## tetragonal Ru₅ZnSn₄(110) slab (space group P4/mmm)
DFT-r2SCAN results
remark: on (110), next to Ru, Sn and Zn
energy of dissociatively adsorbed N₂ with adjacent fragments, using the r²SCAN functional: 0.74 eV

## orthorhombic Ca₂InN(001) slab (space group Cmcm)
DFT-r2SCAN results
remark: on (001), next to Ca and N
energy of dissociatively adsorbed N₂ with adjacent fragments, using the r²SCAN functional: 0.96 eV

## tetragonal ScCu₂Si₂(103) slab (space group I4/mmm)
DFT-r2SCAN results
remark: on (103), next to Cu, Sc and Si
energy of dissociatively adsorbed N₂ with adjacent fragments, using the r²SCAN functional: -0.35 eV

## orthorhombic La₃ZnO(110) slab (space group Imma)
DFT-r2SCAN results
remark: on (110), next to La and Zn
energy of dissociatively adsorbed N₂ with adjacent fragments, using the r²SCAN functional: -5.42 eV

## rhombohedral Tm₂Mn₂Co₁₅(10-11) slab (space group R-3m)
DFT-r2SCAN results
remark: on (10−11), next to Co, Mn and Tm
energy of dissociatively adsorbed N₂ with adjacent fragments, using the r²SCAN functional: -1.37 eV

## cubic Sr₈Ga₇(100) slab (space group P2₁3)
DFT-r2SCAN results
remark: on (100), next to Ga and Sr
energy of dissociatively adsorbed N₂ with adjacent fragments, using the r²SCAN functional: -1.59 eV

## monoclinic V₅Se₈(20-1) slab (space group C2/m)
DFT-r2SCAN results
remark: on (20−1), next to Se and V
energy of dissociatively adsorbed N₂ with adjacent fragments, using the r²SCAN functional: 2.44 eV

## tetragonal Nb₄CoSi(211) slab (space group P4/mcc)
DFT-r2SCAN results
remark: on (211), next to Co and Nb
energy of dissociatively adsorbed N₂ with adjacent fragments, using the r²SCAN functional: -4.05 eV

## rhombohedral Li₂Y₂Zn₁₅(0001) slab (space group R-3m)
DFT-r2SCAN results
remark: on the YZn3 side of (0001), next to Li, Y and Zn
energy of dissociatively adsorbed N₂ with adjacent fragments, using the r²SCAN functional: -1.42 eV

## rhombohedral FeCo₆(0001) slab (space group R-3)
DFT-r2SCAN results
remark: on (0001), next to Co and Fe
energy of dissociatively adsorbed N₂ with adjacent fragments, using the r²SCAN functional: -0.27 eV

## hexagonal Hf₃SnN₂(10-10) slab (space group P6₃/mmc)
DFT-r2SCAN results
remark: on (10−10), next to Hf
energy of dissociatively adsorbed N₂ with adjacent fragments, using the r²SCAN functional: -1.31 eV

## tetragonal Nb₅Ni₄P₄(231) slab (space group I4/m)
DFT-r2SCAN results
remark: on (231), next to Nb and P
energy of dissociatively adsorbed N₂ with adjacent fragments, using the r²SCAN functional: -0.83 eV

## NbGaGe (space group Cmcm), (131) surface
DFT-r2SCAN results
remark: on (131), next to Ga, Ge and Nb
energy of dissociatively adsorbed N₂ with adjacent fragments, using the r²SCAN functional: -0.25 eV

## tetragonal La₆Fe₉Al₅(001) slab (space group I4/mcm)
DFT-r2SCAN results
remark: on (001), next to Al and La
energy of dissociatively adsorbed N₂ with adjacent fragments, using the r²SCAN functional: -4.88 eV